First-principles data

tetragonal ScMg2Bi (space group P4/mmm, No. 123) by DFT (r2SCAN) → V_zz(Sc) -1.37 ×10²¹ V/m², asymmetry parameter of the electric field gradient at Sc 0.00, magnitude of the Sc quadrupole coupling constant 7.26 MHz, Sc NQR frequency ν_NQR (highest line) 1.56 MHz, V_zz(Mg) -1.49 ×10²¹ V/m², asymmetry parameter of the electric field gradient at Mg 0.34
Ca2LaGe4 (space group Immm) by DFT (r2SCAN) → V_zz(Ca) -0.49 ×10²¹ V/m², asymmetry parameter of the electric field gradient at Ca 0.76, magnitude of the Ca quadrupole coupling constant 0.482 MHz, Ca NQR frequency ν_NQR (highest line) 0.097 MHz, V_zz(La) -6.80 ×10²¹ V/m², asymmetry parameter of the electric field gradient at La 0.14
orthorhombic Sr4N2F5 (space group Immm, No. 71) by DFT (r2SCAN) → V_zz(N) 4.15 ×10²¹ V/m², asymmetry parameter of the electric field gradient at N 0.41, magnitude of the N quadrupole coupling constant 2.05 MHz, N NQR frequency ν_NQR (highest line) 1.75 MHz
CaMg2Sn3 (space group Cmmm) by DFT (r2SCAN) → V_zz(Ca) 0.50 ×10²¹ V/m², asymmetry parameter of the electric field gradient at Ca 0.82, magnitude of the Ca quadrupole coupling constant 0.495 MHz, Ca NQR frequency ν_NQR (highest line) 0.098 MHz, V_zz(Mg) -0.16 ×10²¹ V/m², asymmetry parameter of the electric field gradient at Mg 0.64